{"formula": "β-silicon nitride", "case": "Si(N)-C(N) complex, charge -1, spin 1/2, on the N site with 3 Si at a mean 1.73 Å and the N site with 3 Si at a mean 1.73 Å, about C1 symmetry, nucleus: Si with 3 N at 1.73 to 1.76 Å and 1 Si at 2.11 Å, with the most spin", "xc": "DFT-HSE06", "remark": "this charge is never the stable one; the isotropic part lacks core polarization", "Si-29 contact hyperfine constant [MHz]": -102, "anisotropic HF interaction constant b for ²⁹Si (defined by A∥ = a + 2b) [MHz]": -12.4}
{"formula": "alpha-quartz silica", "sg": "#154", "case": "Zr(Si)-Zr(Si) complex, charge +1, spin 1/2, about C1 symmetry, nucleus: Si with 4 O at 1.61 Å, 4.24 Å from the atom with the most spin", "xc": "DD-PBE0 on HSE06 geometries", "remark": "the isotropic part lacks core polarization", "Si-29 contact hyperfine constant [MHz]": -0.69, "anisotropic HF interaction constant b for ²⁹Si (defined by A∥ = a + 2b) [MHz]": -0.23}
{"formula": "Si (silicon)", "case": "Te(Si)-C(Si) complex, charge +1, spin 1/2, about C3v symmetry, nucleus: Si with 4 Si at 2.36 Å, 9.24 Å from the atom with the most spin, mean of 3 alike", "xc": "DD-PBE0 on HSE06 geometries", "remark": "sensitive to the k-mesh; the isotropic part lacks core polarization", "Si-29 contact hyperfine constant [MHz]": -5.20, "anisotropic HF interaction constant b for ²⁹Si (defined by A∥ = a + 2b) [MHz]": -0.28}
{"formula": "4H-silicon carbide", "case": "Ti(Si)-P(C) complex, 4H polytype, charge 0, spin 1/2, on the quasi-cubic site of C and the quasi-cubic site of Si, about Cs symmetry, nucleus: Si with 4 C at 1.84 to 1.94 Å, 2.69 Å from the atom with the most spin, mean of 2 alike", "xc": "DFT-HSE06", "remark": "not fully relaxed; the isotropic part lacks core polarization", "Si-29 contact hyperfine constant [MHz]": -18.2, "anisotropic HF interaction constant b for ²⁹Si (defined by A∥ = a + 2b) [MHz]": -0.91}
{"formula": "HfSiO4", "sg": "I41/amd", "case": "Al on Si's site next to Y on Hf's site, charge -1, spin 1/2, about Cs symmetry, nucleus: Si with 4 O at 1.62 to 1.63 Å, 3.49 Å from the atom with the most spin, mean of 2 alike", "xc": "r²SCAN on HSE06 geometries", "remark": "the isotropic part lacks core polarization", "Si-29 contact hyperfine constant [MHz]": 1.73, "anisotropic HF interaction constant b for ²⁹Si (defined by A∥ = a + 2b) [MHz]": -0.29}
{"formula": "sinoite (disilicon dinitride oxide)", "case": "P(Si)-C(N) complex, charge +1, spin 1/2, about C1 symmetry, nucleus: Si with 1 O at 1.62 Å, 2 N at 1.71 to 1.72 Å and 1 C at 1.83 Å, 1.83 Å from the atom with the most spin, mean of 2 alike", "xc": "r²SCAN on HSE06 geometries", "remark": "the isotropic part lacks core polarization", "Si-29 contact hyperfine constant [MHz]": 34.4, "anisotropic HF interaction constant b for ²⁹Si (defined by A∥ = a + 2b) [MHz]": 0.97}
{"formula": "AlN (aluminum nitride)", "case": "Ti(Al)-Si(Al) complex, charge 0, spin 1, about C1 symmetry, nucleus: Si with 4 N at 1.72 to 1.79 Å, part of the defect, 3.17 Å from the atom with the most spin", "xc": "PBEsol on HSE06 geometries", "remark": "the isotropic part lacks core polarization", "Si-29 contact hyperfine constant [MHz]": -26.6, "anisotropic HF interaction constant b for ²⁹Si (defined by A∥ = a + 2b) [MHz]": -0.51}
{"formula": "zinc-blende SiGe", "sg": "F-43m", "case": "Ta on Si's site, an ordered alloy, charge -1, spin 1, about Td symmetry, nucleus: Si with 4 Ge at 2.39 to 2.40 Å, 7.87 Å from the atom with the most spin, mean of 12 alike", "xc": "PBEsol on HSE06 geometries", "remark": "the isotropic part lacks core polarization", "Si-29 contact hyperfine constant [MHz]": -2.67, "anisotropic HF interaction constant b for ²⁹Si (defined by A∥ = a + 2b) [MHz]": 0.09}
{"formula": "baddeleyite-type hafnia", "case": "Si(Hf)-Nb(Hf) complex, charge -2, spin 1/2, about C1 symmetry, nucleus: Si with 3 O at 1.65 to 1.70 Å, part of the defect, 3.71 Å from the atom with the most spin", "xc": "DFT-HSE06", "remark": "may be spin-contaminated; the isotropic part lacks core polarization", "Si-29 contact hyperfine constant [MHz]": 1674, "anisotropic HF interaction constant b for ²⁹Si (defined by A∥ = a + 2b) [MHz]": 60.4}
{"formula": "h-BN", "sg": "P63/mmc", "case": "Si on B's site next to Si on B's site, at the measured lattice, charge +1, spin 1/2, about C1 symmetry, nucleus: Si with 4 N at 1.65 to 1.93 Å, part of the defect, 2.81 Å from the atom with the most spin", "xc": "DFT-HSE06", "remark": "the isotropic part lacks core polarization", "Si-29 contact hyperfine constant [MHz]": 2.72, "anisotropic HF interaction constant b for ²⁹Si (defined by A∥ = a + 2b) [MHz]": -0.74}
{"formula": "ZrSiO4", "sg": "I41/amd", "case": "F on O's site next to a vacancy of Zr, charge 0, spin 1/2, about C1 symmetry, nucleus: Si with 4 O at 1.60 to 1.69 Å, 1.69 Å from the atom with the most spin", "xc": "r²SCAN on HSE06 geometries", "remark": "this charge is never the stable one; the isotropic part lacks core polarization", "Si-29 contact hyperfine constant [MHz]": 34.5, "anisotropic HF interaction constant b for ²⁹Si (defined by A∥ = a + 2b) [MHz]": -0.86}